DFT results

DFT-HSE06 run on MnCo2In (space group #225) (remark: doubtful) finished: lowest optical phonon at the zone centre (negative if imaginary) = 164.2 cm⁻¹
r2SCAN+rVV10 run on SrLaAuSTe2 (space group #63) finished: energy of formation = -1.59 eV/atom
r2SCAN+rVV10 run on Sr2Mg2HfScPt4 (space group #21) finished: density of states within about 0.2 eV of the Fermi level = 0.462 states/eV per atom
DFT-HSE06 run on KLa2RuO6 (space group #12) (remark: not the ground state) finished: largest spin moment on one atom = 1.877 μB